ordered Sn0.5Si0.5O2 (space group Cmmm), +1% biaxial strain in the (001) plane; PBE0@PBE; computed E_g^dir: 4.589 eV
wurtzite GaN (space group P63mc), -2% uniaxial strain along [1-100]; Stillinger-Weber (force field); lowest optical-branch frequency at the BZ center (negative for an imaginary mode): 170.9 cm^-1
TaMo3S5Te3 (space group Pm), -3.6% biaxial strain in the (001) plane; PBE+D3(BJ); volume per atom: 18.9 Å^3/atom
Ba2SrTi3O9 (space group Cmmm); DFT-PBE; lowest optical-branch frequency at the BZ center (negative for an imaginary mode): -212.8 cm^-1
GaB2AsSb2 (space group P3m1); MACE-MPA-0 (machine-learned potential) (remark: doubtful: it relaxed to a cell whose proportions differ from the given one's by over 8%); volume per atom: 19.5 Å^3/atom
chalcopyrite AgGaS2 (space group I-42d), +1% biaxial strain in the (001) plane; DFT-PBE; lowest optical-branch frequency at the BZ center (negative for an imaginary mode): 35.10 cm^-1
Li2BiNbO6 (space group R3); DFT-PBE; electron effective mass m*: 0.77 m_e
SnSi2C3 (space group P3m1), -2% biaxial strain in the (0001) plane; RPBE+D3; computed E_g^dir: 1.859 eV
HfTe2 (space group Fd-3m); DFT-PBE (remark: doubtful: it includes the strain energy of another functional's geometry); E_form: -0.79 eV/atom
Co3Pd3In2Bi2 (space group Pmm2), on the lattice of Co3Ag3In2Bi2; DFT (r2SCAN); magnetization M: 0.45 μB per atom
GdAg6In6 (space group C2/m); PBE+U; a-axis length: 13.81 Å; lattice parameter b: 5.846 Å; c: 9.695 Å; conventional unit cell angle β: 134.2 °
K6ZnTe4 (space group P6_3mc), -2% biaxial strain in the (0001) plane; HSE06@PBE; computed E_g^dir: 2.428 eV
BN, ultrathin sheet, +1.5% biaxial strain in its plane; MS2; lowest optical-branch frequency at the BZ center (negative for an imaginary mode): 816.2 cm^-1
ordered W0.5Mo0.5O3 (space group P4mm); DFT-PBE; volume per atom: 14.4 Å^3/atom
BaSnZr2O6 (space group Pmm2); PW91 (remark: doubtful); harmonic average of the effective mass of holes over crystal directions: 2.857 m_e
NiCoB2 (space group I-4m2); PET-OMat-S (machine-learned potential); shear modulus (VRH average): 118.2 GPa; Hill-averaged Young's modulus: 310.0 GPa; elastic constant C11: 368.4 GPa; elastic constant C12: 217.0 GPa; elastic constant C13: 202.6 GPa; elastic constant C33: 504.1 GPa
TlCl (space group Pm-3m); PBE0; computed band gap: 3.23 eV [measured: band gap = 3.22 eV (indirect)]
Ga-I, +1% biaxial strain in the (100) plane, other dimensions held; DFT-PBEsol; computed band gap: 0.00 eV [measured: unstrained Ga (Cmce): band gap = 0 eV (a metal, no gap)]
monoclinic wolframite ScNbO4, +1% biaxial strain in the (001) plane; rSCAN (remark: doubtful); harmonic average of the effective mass of holes over crystal directions: 2.846 m_e
Bi3Sb2Te5 (space group R-3m), at 6 GPa; DFT-PBE (remark: doubtful: it relaxed to a cell whose proportions differ from the given one's by over 8%); volume per atom: 30.0 Å^3/atom
PbCuPF (space group P4/mmm); DFT-PBE; volume per atom: 19.6 Å^3/atom
Pb3HfTi2O9 (space group P4mm); LAK; electron effective mass m*: 0.96 m_e
Hf2Zr2SnS10 (space group P-3m1), -0.75% biaxial strain in the (0001) plane; DFT-PBEsol; harmonic average of the effective mass of holes over crystal directions: 0.679 m_e
dhcp Pd; DFT-PBEsol; electronic DOS in a window of about ±0.2 eV centered on the Fermi energy: 2.165 states/eV per atom; mean Fermi velocity ⟨v_F⟩: 2.377 10⁵ m/s